DFT results

Crystal	Symmetry	Theory	Remark	Result	experimental value
Gd2Au5Al10Si2	I4/mmm	DFT-r2SCAN	-	elastic stiffness constant C11 167 GPa; elastic stiffness constant C12 75.9 GPa; elastic stiffness constant C13 88.6 GPa; elastic stiffness constant C33 176 GPa; elastic stiffness constant C44 61.7 GPa; elastic stiffness constant C66 41.5 GPa	-
CrFeAs2	Pnnm	DFT-r2SCAN	-	enthalpy of formation -0.21 eV atom⁻¹	-
Y4GaTe2S	P2/m	r2SCAN+rVV10	-	D(EF) with spin-orbit interaction 0.40 per eV per atom	-
Sr2Au2SbP	P-6m2	DFT-HSE06	-	calculated VBM–CBM gap 0.00 eV	-
Y2RuSn	P4/mmm	DFT-r2SCAN	-	electric field gradient Vzz at Y -0.57 ×10²¹ V/m²; EFG asymmetry parameter η at the Y site 0.00; electric field gradient Vzz at Ru 9.52 ×10²¹ V/m²; EFG asymmetry parameter η at the Ru site 0.00; Ru quadrupolar coupling constant CQ (absolute value) 106 MHz; highest Ru NQR frequency 31.8 MHz	-
Ba4Rh3NbO12	R-3m	DFT-r2SCAN	-	ε′(633 nm) 5.9; optical dielectric constant (imaginary part, 633 nm) 0.44	-
MgCoCl4	P2/m	r2SCAN+U+rVV10	-	Néel temperature TN 4.0 K; mean-field ordering temperature 13 K; asymptotic Curie temperature 3.6 K; magnon bandwidth W 4.7 meV; maximum magnon velocity 0.74 km s⁻¹	-
antiperovskite Pr3AlC	Pm-3m	DFT-r2SCAN	-	free-carrier plasma energy without interband screening 2.04 eV; ħω of the lowest plasmon 7.12 eV; fraction of incident sunlight absorbed by an opaque specimen 50 %; daylight transmission at 10 nm thickness 20 %; ⟨ε2^inter⟩ (800–2500 nm) 23	-
CeCo12B6	R-3m	r2SCAN with spin–orbit coupling	-	MAE per unit volume -1.01 MJ/m³; E_MAE -0.17 meV per magnetic atom; magnetization due to electron spin 0.55 T	saturation moment per atom = 0.284 μB (SrNi12B6 type, 4.2 K)
PrTa3O9	P21/m	DFT-r2SCAN	4f levels left out	distance to the convex hull 0.0 meV atom⁻¹; density ρ 8.13 g/cm³; formation energy per atom including spin-orbit coupling -3.268 eV atom⁻¹	-
Ag2InF6	P21/c	DFT-r2SCAN	-	calculated total gap width in the non-metallic spin channel 2.79 eV	-
NbNiRuCu	Pmmm	DFT-r2SCAN	-	nearest-neighbour Nb–Ru distance 2.58 angstrom; nearest-neighbour Ni–Cu distance 2.58 angstrom	-
PbFeCr2F8	P-1	r2SCAN+U shifted to the HSE06 gap	-	n(589 nm) at 45° from the a axis 1.67; index of refraction at 589 nm for light polarized 43° from the c-axis 1.69; index of refraction at 589 nm for light polarized 47° from the c-axis 1.72	-
Hg2PuF4	C2/m	DFT-r2SCAN	-	mean atomic volume 25.8 Å3/atom	-
SrPtGaAl2	I4mm	DFT-r2SCAN	-	enthalpy of formation -0.81 eV atom⁻¹	-
hexagonal RbMgF3	P63/mmc	DFT-r2SCAN	-	nearest-neighbour Mg–F distance 1.98 angstrom; nearest-neighbour Rb–F distance 2.87 angstrom	-